Computed values

Q: What does HSE06, on the structure from r²SCANh give for potassium pentavanadate (P31m)?
A: The high-frequency dielectric constant (HSE06) is 3.69.

Q: What does HSE06, on the structure from r²SCAN give for Hf3SnO8 (P-1)?
A: The high-frequency dielectric constant (HSE06) is 4.23.

Q: What does HSE06, on the structure from r²SCAN give for NbBO4 (I41/amd)?
A: The high-frequency dielectric constant (HSE06) is 5.04.

Q: What does HSE06, on the structure from r²SCANh give for Tl3TaO4 (Imm2)?
A: The high-frequency dielectric constant (HSE06) is 4.40.

Task: estimate the HSE06, on the structure from r²SCAN+U result for cobalt metaphosphate (C2/c).
Answer: high-frequency dielectric constant (HSE06) 2.67

Q: What does HSE06, on the structure from r²SCAN give for potassium fluorochromate (P1)?
A: The high-frequency dielectric constant (HSE06) is 2.46.

Task: estimate the HSE06, on the structure from r²SCANh result for CdAlSbTe (Pca21).
Answer: high-frequency dielectric constant (HSE06) 8.36

Task: estimate the HSE06, on the structure from r²SCAN+U result for wolframite-type manganese molybdate.
Answer: high-frequency dielectric constant (HSE06) 5.53

In the lab, GeTe (R3m) shows an electronic permittivity of 35 (2e+20 carriers per cm³, p-type).
Task: estimate the HSE06, on the structure from r²SCAN+D4 result for germanium telluride (Pnma).
Answer: high-frequency dielectric constant (HSE06) 15.70

Task: estimate the HSE06, on the structure from r²SCANh result for Sc3Ga5O12 (Ia-3d).
Answer: high-frequency dielectric constant (HSE06) 3.89

Q: What does HSE06, on the structure from r²SCAN give for NdScO3 (Pnma)?
A: The high-frequency dielectric constant (HSE06) is 4.24.

Q: What does HSE06, on the structure from r²SCAN+rVV10 give for tin monoxide (Pca21)?
A: The high-frequency dielectric constant (HSE06) is 5.99.